When an interstitial nitrogen atom (N<sub>i</sub>) in monoclinic HfO<sub>2</sub> (N↑ − N↓ equivalent to 0 μB at q = -1 and 1 μB at q = -2) is calculated with DD-r²SCAN + one-dimensional multiphonon theory with HSE06 coupling (remark: a lower electronic state was found; one charge is never the lowest (negative U); one vibration describes it poorly; from an extrapolated curve; such values missed their lab check badly, and real capture can be far faster), the electron capture cross section by direct multiphonon emission at room temperature for the defect in charge state -1 is 6.4e-22 cm².